DFT-r2SCAN run on FO₂W in P4/mmm, No. 123 finished: average volume per atom = 14 Å^3/atom
DFT-r2SCAN run on Sb₄ScSe₄Ta₂₈ in P4̄2m, No. 111 finished: average volume per atom = 20 Å^3/atom
r²SCAN+rVV10 run on Al₂CaGeTb₂Te₈ in P2₁/m, No. 11 finished: average volume per atom = 34 Å^3/atom
DFT-r2SCAN run on GeO₁₈Ta₂Zr₆ in C2/c, No. 15 finished: average volume per atom = 12 Å^3/atom